Relaxed structures from a DFT study of Ti on Si's site at the perfect 60° dislocation in Si (Fd-3m)

They can include metastable forms and reference structures, such as a clean host or a free molecule. Learned potentials proposed many of the starting structures, and made any amorphous part.

The defect in the dipole's cell (Si575Ti), relaxed in r2SCAN:
576
Lattice="18.2425 -18.9558 -1.0481 21.6862 18.9558 0.6063 0 0 15.3992" pbc="T T T"
Si 23.815 -0.4 -0.193
Si 25.953 0.448 -0.209
Si 17.619 -2.761 -0.063
Si 19.827 -16.2 0.012
Si 22.111 -15.402 0.023
Si 20.042 -6.724 0.049
Si 22.252 -5.927 0.048
Si 15.471 -3.599 0.005
Si 22.084 -3.562 -0.036
Si 24.287 -2.74 -0.016
Si 15.485 -15.432 0.068
Si 15.637 -13.081 0.135
Si 22.274 -13.034 0.072
Si 17.842 -12.251 0.089
Si 24.548 -12.271 0.112
Si 17.887 -9.892 0.106
Si 24.592 -9.876 0.108
Si 20.097 -9.087 0.082
Si 13.497 -6.835 0.144
Si 26.841 -6.649 0.12
Si 15.637 -5.951 0.086
Si 29.113 -3.316 0.118
Si 11.297 -3.181 0.14
Si 13.538 -9.152 0.174
Si 26.849 -9.075 0.168
Si 29.1 -5.768 0.187
Si 11.339 -9.883 0.342
Si 10.892 -0.933 0.329
Si 31.564 -2.634 0.35
Si 32.239 -0.321 0.447
Si 9.127 -6.145 0.481
Si 38.809 -0.423 0.519
Si 34.514 0.4 0.52
Si 6.913 -6.786 0.603
Si 9.143 -3.859 0.587
Si 34.952 2.735 0.731
Si 4.995 -2.747 0.757
Si 30.794 3.843 0.895
Si 33.024 6.768 0.88
Si 5.438 -0.412 0.97
Si 7.712 0.309 1.039
Si 1.156 0.413 0.977
Si 30.809 6.128 1.001
Si 29.05 0.908 1.135
Si 8.401 2.618 1.134
Si 28.597 9.864 1.14
Si 28.64 3.156 1.329
Si 10.841 3.288 1.342
Si 10.841 5.741 1.299
Si 26.438 6.814 1.332
Si 13.094 9.045 1.329
Si 26.398 9.133 1.306
Si 17.675 5.913 1.433
Si 24.294 5.937 1.391
Si 13.097 6.624 1.367
Si 19.886 6.71 1.43
Si 19.837 9.073 1.402
Si 15.347 9.859 1.38
Si 22.048 9.879 1.376
Si 22.099 12.238 1.397
Si 15.398 12.254 1.38
Si 17.675 13.019 1.42
Si 24.306 13.067 1.35
Si 24.463 15.418 1.42
Si 15.619 2.725 1.494
Si 22.305 2.749 1.536
Si 17.826 3.548 1.512
Si 24.455 3.584 1.467
Si 17.869 15.386 1.485
Si 20.144 16.188 1.488
Si 13.97 -0.458 1.672
Si 20.533 -0.412 1.721
Si 27.183 -0.296 1.734
Si 16.108 0.388 1.659
Si 22.71 0.407 1.725
Si 18.76 -15.399 1.947
Si 18.746 -3.569 1.878
Si 25.541 -3.498 1.93
Si 14.369 -2.809 1.923
Si 20.927 -2.76 1.867
Si 16.524 -16.237 1.972
Si 18.929 -13.039 2.003
Si 21.168 -12.238 1.997
Si 21.218 -9.87 2.006
Si 16.792 -9.099 2.036
Si 23.456 -9.08 2.022
Si 16.733 -6.746 2.011
Si 23.417 -6.7 1.983
Si 18.916 -5.929 1.966
Si 25.652 -5.883 2.02
Si 12.36 -3.91 2.045
Si 27.787 -2.611 1.98
Si 14.575 -12.264 2.068
Si 14.609 -9.927 2.095
Si 27.974 -9.92 2.113
Si 30.231 -6.62 2.143
Si 12.433 -6.192 2.122
Si 32.522 -5.879 2.25
Si 10.235 -9.165 2.305
Si 32.647 -3.492 2.292
Si 31.17 0.709 2.266
Si 10.228 -6.866 2.366
Si 34.999 -2.761 2.354
Si 35.508 -0.429 2.441
Si 8.127 -2.953 2.547
Si 37.778 0.382 2.459
Si 5.867 -5.965 2.552
Si 5.942 -3.639 2.649
Si 33.955 3.612 2.672
Si 10.846 -0.9 2.774
Si 31.751 2.934 2.761
Si 34.055 5.942 2.775
Si 2.198 -0.398 2.902
Si 4.484 0.405 2.939
Si 8.569 -0.671 2.959
Si 4.956 2.743 2.996
Si 29.716 6.826 2.975
Si 29.697 9.129 3.036
Si 7.301 3.465 3.061
Si 7.42 5.857 3.094
Si 27.551 6.044 3.238
Si 9.709 6.599 3.199
Si 11.964 9.901 3.226
Si 25.31 9.934 3.225
Si 12.148 2.624 3.322
Si 14.287 5.872 3.312
Si 16.52 6.691 3.347
Si 23.187 6.732 3.312
Si 16.484 9.071 3.315
Si 23.136 9.085 3.292
Si 18.723 9.859 3.329
Si 18.779 12.226 3.343
Si 25.347 12.26 3.26
Si 21.02 13.028 3.335
Si 25.557 2.797 3.406
Si 14.395 3.491 3.386
Si 21.169 3.56 3.439
Si 27.646 3.718 3.362
Si 21.004 5.918 3.359
Si 21.207 15.388 3.401
Si 23.446 16.22 3.377
Si 12.687 0.305 3.502
Si 18.987 2.749 3.457
Si 17.214 -0.424 3.625
Si 19.375 0.402 3.614
Si 23.922 -0.389 3.672
Si 26.092 0.486 3.665
Si 15.478 -3.604 3.848
Si 22.104 -3.554 3.808
Si 17.621 -2.767 3.789
Si 24.322 -2.738 3.827
Si 19.825 -16.197 3.861
Si 15.467 -15.432 3.903
Si 22.107 -15.394 3.872
Si 22.273 -13.028 3.92
Si 17.84 -12.252 3.936
Si 20.099 -9.085 3.929
Si 20.046 -6.72 3.895
Si 15.635 -5.958 3.94
Si 22.259 -5.921 3.894
Si 11.22 -3.001 3.855
Si 15.63 -13.078 3.973
Si 24.546 -12.265 3.959
Si 17.887 -9.892 3.954
Si 24.592 -9.872 3.956
Si 26.848 -9.073 4.017
Si 13.509 -6.875 4.048
Si 26.837 -6.647 3.971
Si 29.089 -5.761 4.038
Si 29.081 -3.311 3.979
Si 13.541 -9.185 4.053
Si 11.336 -9.908 4.197
Si 31.509 -2.639 4.198
Si 32.061 -0.303 4.209
Si 9.137 -6.099 4.319
Si 34.407 0.408 4.328
Si 6.924 -6.758 4.445
Si 9.136 -3.8 4.411
Si 38.812 -0.43 4.37
Si 5.024 -2.749 4.623
Si 34.924 2.734 4.563
Si 33.014 6.74 4.737
Si 1.139 0.418 4.82
Si 30.802 3.782 4.77
Si 5.543 -0.423 4.86
Si 30.8 6.08 4.862
Si 7.885 0.289 4.976
Si 8.435 2.626 4.994
Si 28.6 9.889 4.984
Si 26.425 6.855 5.127
Si 26.395 9.166 5.126
Si 10.857 3.299 5.201
Si 10.847 5.749 5.152
Si 24.292 5.951 5.23
Si 13.098 6.637 5.214
Si 13.088 9.064 5.172
Si 15.345 9.862 5.231
Si 22.05 9.877 5.227
Si 15.393 12.256 5.232
Si 24.313 13.062 5.211
Si 15.609 2.722 5.341
Si 28.715 2.981 5.319
Si 24.437 3.6 5.309
Si 17.672 5.908 5.285
Si 19.885 6.706 5.283
Si 19.838 9.071 5.254
Si 22.102 12.237 5.25
Si 17.668 13.017 5.269
Si 17.84 15.382 5.321
Si 24.485 15.416 5.284
Si 20.125 16.185 5.329
Si 22.294 2.757 5.375
Si 17.823 3.541 5.363
Si 13.839 -0.504 5.495
Si 20.538 -0.412 5.546
Si 16.005 0.375 5.495
Si 22.7 0.413 5.533
Si 18.745 -3.574 5.724
Si 20.923 -2.76 5.703
Si 27.242 -0.313 5.667
Si 16.508 -16.233 5.813
Si 18.751 -15.402 5.795
Si 21.165 -12.241 5.848
Si 23.412 -6.704 5.835
Si 18.923 -5.931 5.815
Si 12.288 -3.741 5.809
Si 25.53 -3.506 5.791
Si 14.373 -2.812 5.761
Si 18.925 -13.042 5.852
Si 14.592 -12.278 5.923
Si 21.214 -9.873 5.856
Si 16.798 -9.098 5.886
Si 23.453 -9.084 5.873
Si 16.741 -6.743 5.86
Si 12.385 -6.066 5.938
Si 25.647 -5.889 5.875
Si 27.78 -2.635 5.858
Si 14.627 -9.952 5.955
Si 27.974 -9.914 5.963
Si 30.225 -6.605 5.998
Si 10.239 -9.147 6.145
Si 32.517 -5.867 6.1
Si 32.637 -3.475 6.14
Si 10.22 -6.845 6.206
Si 34.991 -2.755 6.197
Si 31.37 0.653 6.226
Si 35.465 -0.418 6.252
Si 37.755 0.385 6.288
Si 5.884 -5.96 6.408
Si 8.189 -2.952 6.421
Si 29.09 0.882 6.402
Si 5.987 -3.63 6.514
Si 34 3.621 6.536
Si 31.813 2.936 6.635
Si 34.072 5.947 6.631
Si 2.178 -0.394 6.728
Si 4.445 0.417 6.747
Si 4.955 2.748 6.836
Si 29.707 6.847 6.814
Si 8.771 -0.728 6.916
Si 7.301 3.481 6.901
Si 7.419 5.868 6.939
Si 29.7 9.147 6.876
Si 9.708 6.607 7.047
Si 27.572 3.892 7.128
Si 27.502 6.174 7.055
Si 23.143 9.085 7.145
Si 11.962 9.912 7.077
Si 25.328 9.909 7.085
Si 25.365 12.246 7.116
Si 12.151 2.592 7.18
Si 25.543 2.821 7.233
Si 14.392 3.482 7.236
Si 14.283 5.867 7.158
Si 21.013 5.916 7.211
Si 16.516 6.688 7.196
Si 23.197 6.733 7.164
Si 16.48 9.069 7.163
Si 18.719 9.857 7.177
Si 18.773 12.224 7.19
Si 21.013 13.025 7.183
Si 21.195 15.385 7.238
Si 23.429 16.224 7.214
Si 18.991 2.749 7.307
Si 21.175 3.557 7.293
Si 17.214 -0.42 7.441
Si 12.751 0.278 7.424
Si 19.388 0.401 7.445
Si 23.801 -0.395 7.499
Si 25.926 0.483 7.462
Si 22.07 -3.562 7.647
Si 17.618 -2.762 7.633
Si 19.827 -16.2 7.708
Si 22.111 -15.402 7.721
Si 20.04 -6.725 7.747
Si 22.25 -5.926 7.744
Si 15.471 -3.599 7.703
Si 24.266 -2.738 7.656
Si 15.483 -15.433 7.767
Si 15.636 -13.082 7.834
Si 22.274 -13.034 7.77
Si 17.841 -12.251 7.787
Si 24.547 -12.27 7.811
Si 17.886 -9.892 7.805
Si 24.592 -9.875 7.808
Si 20.096 -9.088 7.78
Si 13.497 -6.835 7.843
Si 26.837 -6.646 7.824
Si 15.637 -5.952 7.784
Si 11.298 -3.181 7.841
Si 13.538 -9.153 7.873
Si 26.848 -9.073 7.869
Si 29.089 -5.753 7.905
Si 29.078 -3.295 7.868
Si 11.339 -9.883 8.041
Si 10.893 -0.933 8.03
Si 31.543 -2.629 8.077
Si 9.128 -6.145 8.181
Si 38.808 -0.424 8.209
Si 32.232 -0.32 8.151
Si 34.509 0.399 8.221
Si 6.914 -6.786 8.304
Si 9.144 -3.859 8.287
Si 34.95 2.734 8.429
Si 4.996 -2.748 8.455
Si 30.793 3.843 8.593
Si 33.024 6.768 8.579
Si 5.439 -0.412 8.668
Si 7.712 0.309 8.738
Si 1.155 0.412 8.672
Si 30.809 6.127 8.699
Si 29.04 0.911 8.848
Si 8.402 2.619 8.833
Si 28.597 9.864 8.84
Si 28.638 3.161 9.032
Si 10.842 3.289 9.041
Si 10.841 5.742 8.996
Si 26.437 6.817 9.033
Si 13.09 9.054 9.013
Si 26.398 9.135 9.007
Si 24.306 13.066 9.049
Si 17.675 5.912 9.132
Si 24.292 5.942 9.091
Si 13.095 6.63 9.059
Si 19.887 6.71 9.129
Si 19.837 9.073 9.101
Si 15.344 9.864 9.078
Si 22.048 9.877 9.075
Si 22.099 12.236 9.096
Si 15.39 12.261 9.082
Si 17.668 13.02 9.116
Si 24.464 15.418 9.118
Si 15.62 2.724 9.193
Si 22.301 2.753 9.234
Si 17.827 3.547 9.211
Si 24.449 3.592 9.165
Si 17.854 15.388 9.158
Si 20.135 16.188 9.173
Si 13.972 -0.459 9.372
Si 20.527 -0.411 9.418
Si 27.121 -0.231 9.4
Si 16.11 0.387 9.359
Si 22.701 0.411 9.422
Si 18.763 -15.399 9.645
Si 18.743 -3.569 9.575
Si 25.467 -3.498 9.606
Si 14.372 -2.809 9.624
Si 20.924 -2.759 9.559
Si 27.635 -2.52 9.645
Si 16.528 -16.235 9.668
Si 18.93 -13.039 9.701
Si 21.167 -12.239 9.696
Si 21.215 -9.872 9.704
Si 16.793 -9.099 9.735
Si 23.451 -9.083 9.722
Si 16.733 -6.746 9.71
Si 23.41 -6.702 9.682
Si 18.916 -5.929 9.664
Si 25.642 -5.883 9.719
Si 12.362 -3.91 9.745
Si 14.575 -12.263 9.767
Si 14.609 -9.927 9.794
Si 27.973 -9.924 9.812
Si 30.231 -6.635 9.847
Si 12.434 -6.192 9.821
Si 10.236 -9.166 10.005
Si 32.522 -5.873 9.959
Si 32.681 -3.483 10.001
Si 35.024 -2.761 10.043
Si 31.174 0.708 9.976
Si 10.229 -6.866 10.066
Si 35.523 -0.426 10.136
Si 8.127 -2.952 10.247
Si 37.788 0.383 10.153
Si 5.866 -5.965 10.252
Si 5.941 -3.638 10.349
Si 33.957 3.613 10.372
Si 10.846 -0.9 10.475
Si 31.75 2.937 10.46
Si 34.055 5.943 10.474
Si 2.196 -0.399 10.598
Si 4.483 0.404 10.637
Si 8.569 -0.67 10.659
Si 4.955 2.741 10.694
Si 29.715 6.826 10.675
Si 29.697 9.128 10.736
Si 7.301 3.463 10.759
Si 7.419 5.854 10.793
Si 27.549 6.046 10.939
Si 9.708 6.597 10.898
Si 11.968 9.889 10.919
Si 25.309 9.934 10.926
Si 12.148 2.624 11.021
Si 14.286 5.875 11.006
Si 16.52 6.692 11.045
Si 23.188 6.73 11.016
Si 16.483 9.072 11.011
Si 23.136 9.084 10.994
Si 18.722 9.86 11.026
Si 18.778 12.228 11.037
Si 25.346 12.26 10.96
Si 21.019 13.029 11.032
Si 25.547 2.809 11.108
Si 14.395 3.493 11.083
Si 21.169 3.561 11.142
Si 27.642 3.721 11.063
Si 21.004 5.919 11.061
Si 21.2 15.389 11.09
Si 23.442 16.219 11.072
Si 12.688 0.305 11.201
Si 18.988 2.749 11.158
Si 17.215 -0.424 11.326
Si 19.377 0.402 11.317
Si 23.907 -0.384 11.371
Si 26.07 0.501 11.366
Si 15.482 -3.604 11.549
Si 22.085 -3.553 11.509
Si 17.626 -2.767 11.491
Si 24.293 -2.734 11.524
Si 19.824 -16.199 11.56
Si 15.483 -15.421 11.602
Si 22.105 -15.399 11.571
Si 22.267 -13.035 11.619
Si 17.844 -12.248 11.635
Si 20.099 -9.085 11.628
Si 20.044 -6.72 11.594
Si 15.637 -5.958 11.64
Si 22.255 -5.921 11.594
Ti 29.164 -3.296 11.587
Si 11.22 -3.001 11.555
Si 15.636 -13.07 11.672
Si 24.538 -12.277 11.659
Si 17.888 -9.889 11.654
Si 24.578 -9.89 11.656
Si 26.829 -9.1 11.716
Si 13.51 -6.875 11.748
Si 26.81 -6.686 11.67
Si 13.542 -9.186 11.753
Si 29.068 -5.869 11.771
Si 11.336 -9.908 11.897
Si 32.146 -0.258 11.915
Si 9.136 -6.099 12.019
Si 31.669 -2.573 11.953
Si 34.459 0.441 12.03
Si 6.923 -6.759 12.145
Si 9.136 -3.8 12.111
Si 38.816 -0.43 12.068
Si 5.02 -2.749 12.322
Si 34.946 2.756 12.264
Si 33.013 6.739 12.437
Si 1.141 0.417 12.518
Si 30.8 3.781 12.47
Si 5.54 -0.424 12.559
Si 30.799 6.079 12.562
Si 7.882 0.288 12.676
Si 8.434 2.625 12.694
Si 28.6 9.889 12.684
Si 26.425 6.856 12.829
Si 26.394 9.167 12.827
Si 10.856 3.297 12.9
Si 10.847 5.747 12.851
Si 24.293 5.947 12.936
Si 13.099 6.632 12.912
Si 13.093 9.056 12.869
Si 15.347 9.859 12.929
Si 22.049 9.878 12.927
Si 22.101 12.238 12.949
Si 15.401 12.251 12.93
Si 24.311 13.063 12.911
Si 15.609 2.724 13.041
Si 28.714 2.974 13.015
Si 24.44 3.594 13.022
Si 17.672 5.909 12.984
Si 19.885 6.707 12.983
Si 19.837 9.072 12.953
Si 17.674 13.015 12.967
Si 17.854 15.381 13.018
Si 24.479 15.417 12.982
Si 20.133 16.185 13.026
Si 22.295 2.757 13.079
Si 17.823 3.541 13.063
Si 13.84 -0.504 13.195
Si 16.006 0.376 13.195
Si 22.702 0.414 13.242
Si 20.54 -0.412 13.252
Si 18.749 -3.572 13.43
Si 20.928 -2.76 13.415
Si 27.236 -0.314 13.355
Si 16.514 -16.23 13.515
Si 18.756 -15.402 13.496
Si 21.164 -12.243 13.548
Si 23.405 -6.709 13.535
Si 18.924 -5.93 13.516
Si 12.289 -3.741 13.508
Si 25.488 -3.516 13.49
Si 14.374 -2.812 13.462
Si 18.925 -13.042 13.553
Si 14.595 -12.276 13.624
Si 21.212 -9.874 13.556
Si 16.799 -9.096 13.587
Si 23.45 -9.089 13.573
Si 16.742 -6.742 13.561
Si 12.385 -6.066 13.637
Si 25.64 -5.898 13.574
Si 27.714 -2.645 13.559
Si 14.628 -9.951 13.655
Si 27.975 -9.92 13.663
Si 30.248 -6.652 13.708
Si 10.239 -9.148 13.845
Si 32.533 -5.87 13.797
Si 10.22 -6.845 13.905
Si 32.726 -3.478 13.86
Si 35.045 -2.757 13.917
Si 31.386 0.659 13.924
Si 35.487 -0.414 13.957
Si 37.769 0.387 13.992
Si 5.883 -5.96 14.107
Si 8.187 -2.952 14.12
Si 29.098 0.867 14.085
Si 5.985 -3.63 14.213
Si 34.004 3.625 14.237
Si 31.815 2.94 14.336
Si 34.074 5.95 14.331
Si 2.176 -0.394 14.43
Si 4.444 0.416 14.448
Si 4.954 2.747 14.536
Si 29.707 6.846 14.514
Si 8.77 -0.728 14.616
Si 7.301 3.478 14.601
Si 7.418 5.864 14.639
Si 29.7 9.146 14.576
Si 9.708 6.603 14.747
Si 27.573 3.885 14.825
Si 27.502 6.169 14.754
Si 23.142 9.085 14.845
Si 11.975 9.881 14.787
Si 25.327 9.91 14.785
Si 25.364 12.246 14.816
Si 12.15 2.592 14.88
Si 25.554 2.798 14.944
Si 14.391 3.482 14.936
Si 14.283 5.867 14.86
Si 21.012 5.917 14.912
Si 16.516 6.687 14.896
Si 23.197 6.733 14.867
Si 16.482 9.066 14.862
Si 18.72 9.857 14.878
Si 18.776 12.224 14.891
Si 21.014 13.026 14.883
Si 21.193 15.386 14.942
Si 23.427 16.224 14.916
Si 18.991 2.749 15.008
Si 21.175 3.557 14.996
Si 17.214 -0.419 15.143
Si 12.749 0.278 15.123
Si 19.39 0.401 15.149
